Computed values

Si-site C complexed with H in the vicinity of the interface between SiO2 and basal-plane 4H-SiC (depth 1.4 Å in the 4H-SiC, SiO2 on C-face (000-1), interface 2) was studied in r2SCAN (remark: one site in one model; one charge is only metastable; includes a wider rearrangement of the stack; its depth differs with its charge; the same calculation in HSE06 missed its lab check), where its ε(+3/+1) − E_VBM, 4H-SiC equals -0.07 eV and its ε(+2/+1) − E_VBM, 4H-SiC equals -0.89 eV.
Os on Ga's site in wurtzite GaN (space group P63mc) (charge 0, spin 1/2, about Cs symmetry, nucleus: Ga with 4 N at 1.93 to 1.95 Å, 3.13 Å from the atom with the most spin, mean of 2 alike) was studied in HSE06 (remark: the isotropic part lacks core polarization), where its A_iso(⁶⁹Ga) equals -36.5 MHz and its anisotropic part (A∥ − a_iso)/2 of the ⁶⁹Ga hyperfine interaction equals 3.03 MHz.
Within HISS, Ge on Ga's site with added H near the interface of Si3N4 on the polar faces of GaN (3.2 Å inside GaN from interface 1, Si3N4/GaN on the (0001) Ga face) (remark: one site in one model; not checked against measurements) is found to have a dissociation energy for release of a free H atom, defect charge q = 0 in both initial and final states of 1.72 eV and a binding energy with respect to free atomic hydrogen for a Fermi level at the GaN conduction-band edge (positive means favourable) of 1.23 eV.
Within r²SCAN-D4/SMD//B3LYP-D4 with no outer waters, the aqueous conversion of [Hf(C6H4O2)2(OH)(H2O)2]⁻ (pentagonal bipyramidal, singlet, ligand bound by 4 phenolic O) to [Hf(C6H4O2)2(OH)(H2O)]⁻ (octahedral, singlet, ligand bound by 4 phenolic O) (balanced by liquid water; ligand, in any protonation state: catecholate) (remark: not checked against measurements) is found to have a standard Gibbs energy change (ΔG°, 25 °C) of 1.0 kJ/mol.
Within CCSD(T)//ωB97X-D3(BJ), the gas-phase dissociation PdCp(OH) → Pd(OH) + Cp (remark: not checked against measurements; a ground state's spin is unsure) is found to have a dissociation energy at 0 K of 2.43 eV.
Within ωB97X-D3(BJ), the protonolysis reaction Nb(CH3O)Cl4(g) + CH3OH(g) → Nb(CH3O)2Cl3(g) + HCl(g) is found to have a change in entropy from reactants to products at 298 K and 1 bar of -26.7 J/(mol K) and a ΔZPVE from reactants to products of -9.1 kJ/mol.
Within r²SCAN+rVV10, a C atom (in a molecule with no bond to the surface; bonded to 3 H and C; C-C 1.52 Å) of intact adsorbed Zr(NEtMe)4 on α-cristobalite SiO2(101) with 4.9 single silanols per nm² (coverage 0.61 per nm²) (remark: at best metastable, as a reacted form is lower) is found to have a C–H bond length of 1.09 Å and a height z (z = 0 at the top heavy atom of the adsorbate-free surface) of 5.5 Å.
Within r²SCAN-D4//ωB97X-D3(BJ), the gas-phase dissociation PMe2(SiMe3) → PMe2 + SiMe3 (remark: not checked against measurements) is found to have a dissociation energy at 0 K of 2.82 eV.
Within DD-PBE0 on HSE06 geometries, the C_O-Ti_Zr complex in monoclinic zirconia (space group P21/c) (charge -1, spin 1/2, on the O site with 4 Zr at a mean 2.21 Å, about C1 symmetry, nucleus: Zr with 6 O at 2.04 to 2.30 Å and 1 C at 2.35 Å, 2.35 Å from the atom with the most spin) (remark: this charge is never the stable one) is found to have a net unpaired spin inside the atomic Voronoi polyhedron of 0.083 electrons.
Within r2SCAN, layered hexagonal AlN alloyed with Mg and Ge (8.33% and 8.33% of the cation sublattice, respectively), flat layers imposed (0 GPa, Al40Mg4Ge4N48 quasirandom supercell, single configuration) (remark: not checked against measurements) is found to have a unit-cell dimension a of 3.313 Å and a lattice constant c of 4.185 Å.
Within PBEsol + harmonic transition-state theory on rescaled r²SCAN geometries and vibrations, an additional O atom in a-NbN (mean across supercells, quantum tunneling not included) (remark: not checked against measurements; a most stable site has a host atom moved to another place, and a lower one may have been missed; a cell of the glass isn't fully settled; the settled glass's own saddles weren't calculated, which makes the barrier unsure; for H in metallic glasses such barriers are mostly above the measured ones; a learned potential made the glass; may be off by several orders of magnitude) is found to have a lg(D/(m²·s⁻¹)) at 25 °C of -54.6, a lg(D/(m²·s⁻¹)) at 100 °C of -45.0 and a lg(D/(m²·s⁻¹)) at 400 °C of -28.0.
Within G0W0@ωB97X-D3(BJ)//ωB97X-D3(BJ), gaseous SiH2(NCMe) (name: (acetonitrile)dihydridosilicon) is found to have an E_B of occupied level 7 (numbered from the HOMO, degenerate levels grouped) of 19.1 eV.
Within LAK on r²SCAN geometries, an In atom (bonded to 6 O; to 5 O without the defect; 2.68 Å from the defect) at interstitial H (charge -1; as a hydroxyl; nearest metals Zn at 2.4 Å, In at 2.5 Å, Zn at 2.6 Å, In at 2.7 Å and Zn at 2.7 Å) in amorphous InZnO_x (In/Zn = 1/2) (remark: such values missed their lab check, which had only other elements; a learned potential made the glass; it may ionize in a larger cell; metals trap two of the electrons, and in HSE06 such forms are almost never as stable as charge +1) is found to have a nuclear quadrupole interaction constant C_Q(¹¹⁵In) of 207 MHz.
The B_Si-Mg_Si complex in 4H-silicon carbide (on two quasi-cubic Si lattice sites, total spin moment 2 μB in the -1 charge state and 1 μB in the -2 charge state) was studied in r2SCAN (remark: the spin is unsure), where its configuration-coordinate difference ΔQ between the q = -1 and q = -2 equilibrium geometries equals 0.62 amu^½ Å and its maximum ionic displacement between the -1 and -2 charge states equals 0.05 Å.
a (111) superlattice of perovskite SrTiO3 and BaZrO3 (2 and 2 cation planes in turn, stress-free) was studied in LDA (remark: not checked against measurements), where its E_form from 0.5 perovskite-type SrTiO3 and 0.5 perovskite-type BaZrO3 equals 153.8 meV per formula unit.
Within r2SCAN, an O atom (bonded to 3 In at 2.07 to 2.19 Å) in a-InGaZnO (In:Ga:Zn = 10:1:1) (defect-free quenched configuration #5) (remark: such values missed their lab check; a learned potential made the glass) is found to have a C_Q(¹⁷O) of 5.12 MHz and an asymmetry parameter of the nuclear quadrupole interaction of 0.67.